Calculated properties

With transition-state theory on r²SCAN+rVV10, we obtain for the reaction C2H5O* → C2H5* + O* at a full inhibitor layer of ethanol (bound by EtOH → C2H5O* + ½ H2; 5.4 per nm²) on bare (0001) face of cobalt (1.47 nm² cell) (remark: this method missed its lab check on layers' densities and losses; with estimated vibrations) a log10 of the prefactor of the forward reaction in s⁻¹ (250 °C) of 13.1 and a log10 of the rate constant of the forward reaction in s⁻¹ (250 °C) of 0.0. With transition-state theory on r²SCAN+rVV10, we obtain for the reaction C2H3O2* → C2H2O + HO* at a full inhibitor layer of acetic acid (bound by AcOH → C2H3O2* + ½ H2; 7.2 per nm²) on bare (111) face of platinum (1.67 nm² cell) (remark: this method missed its lab check on layers' densities and losses; a higher saddle may lie on the way; the saddle may be that of another motion; with estimated vibrations) a log10 of the prefactor of the forward reaction in s⁻¹ (250 °C) of 13.4 and a log10 of the rate constant of the forward reaction in s⁻¹ (250 °C) of -20.4. With transition-state theory on r²SCAN+rVV10, we obtain for the reaction C4H11O3Si* + H* → C4H10 + H2O3Si* at a full inhibitor layer of butyltrihydroxysilane (bound by Si(nBu)(OH)3 + OH* → SiC4H11O3* + H2O; 4.2 per nm²) on amorphous HfO2 with 6.7 OH per nm² (1.19 nm² cell) (remark: this method missed its lab check on layers' densities and losses; a higher saddle may lie on the way; one patch of a glass that a learned potential made; other bonds change too; with estimated vibrations) a log10 of the prefactor of the forward reaction in s⁻¹ (250 °C) of 13.2 and a log10 of the rate constant of the forward reaction in s⁻¹ (250 °C) of -14.8.